Formula; System; Method; Remark; Result
(111)-oriented SrZrO3/BaZrO3 perovskite superlattice; 2 and 2 cation planes in turn, stress-free, space group P-1; r2SCAN+rVV10; not checked against measurements; "O contribution to the valence band maximum 0.97; Zr character of the CBM 0.86; O character of the CBM 0.06; Sr character of the CBM 0.05"
KTaO3 crystallized in a perovskite lattice; (110) film at +2% biaxial strain, space group Cmm2; r2SCAN+rVV10; not checked against measurements; "O contribution to the valence band maximum 1; Ta character of the CBM 0.94"
Ruddlesden–Popper (RP) compound Ba4Ti3O10; (001) film at +2% biaxial strain, space group Fmm2; r2SCAN+rVV10; not checked against measurements; "O contribution to the valence band maximum 0.99; Ti character of the CBM 0.86; O character of the CBM 0.12"
GdScO3 crystallized in a perovskite lattice; (110) film at +2% biaxial strain, space group Pnma; r2SCAN+rVV10; "not checked against measurements; 4f levels left out"; "O contribution to the valence band maximum 0.93; Gd contribution to the valence band maximum 0.06; Sc character of the CBM 0.79; Gd character of the CBM 0.15; O character of the CBM 0.06"